the reaction MoO2Cl2(g) + 3 CH3CH2OH(g) → Mo(s) + 3 CH3CHO(g) + 2 HCl(g) + 2 H2O(g) was studied in rev-vdW-DF2 (remark: this method missed its lab check, putting depositions too far uphill), where its electronic energy of reaction equals 3.15 eV, its Gibbs reaction energy at 200 °C, all gases at 1 bar each equals 0.64 eV, its Gibbs reaction energy at 300 °C, all gases at 1 bar each equals 0.21 eV and its Gibbs reaction energy at 400 °C, all gases at 1 bar each equals -0.23 eV.